r2SCAN+rVV10 predicts that the reaction O-AlH2(NMe3)* + H2O → O-AlH(OH)(NMe3)* + H2 (co-reactant's ligand exchange; following O-H* + AlH3(NMe3) → O-AlH2(NMe3)* + H2; the grafted Al is bonded to one O of the surface) on SiO2(101) (α-cristobalite, 4.9 single silanols/nm²) (simulation cell of area 1.63 nm²) has a ZPE(TS) − ZPE(adsorbed reactants) of -0.09 eV, a ΔZPE‡ relative to the separated reactants of 0.03 eV, a ZPE correction to the pre-reaction adsorption energy of 0.12 eV and a ZPE correction to the reaction energy from separated reactants to separated products of -0.09 eV.
r2SCAN+rVV10 predicts that the reaction H* + H* → H2(g) (recombinative desorption) at facing atoms of two dimer rows (Ge-H and Ge-H) on clean Ge(001)-(2×1) apart from the reaction site (surface supercell of 2.56 nm²) has a zero-point energy difference between transition state and initial state of -0.14 eV and a change in zero-point energy on reaction to the separated products of -0.13 eV.